With rev-vdW-DF2//r2SCAN+rVV10, we obtain for a neutral S atom on P's site in GaP(001)-2×2:H (every dimer bearing a single H, lateral cell area of 1.18 nm²) (remark: r2SCAN+rVV10 missed its lab check; includes a rearrangement of the surface) a segregation energy from the ninth atomic layer to the top atomic layer (a covered site) (negative if favourable) of -0.43 eV, a segregation energy from the ninth atomic layer to the top atomic layer (a threefold site next to one anion) (negative if favourable) of -0.79 eV, an E_seg (atomic layer 9 → 3, negative = favorable) of -0.26 eV and a ΔE(9→5) for segregation between atomic layers (negative if favourable) of -0.11 eV.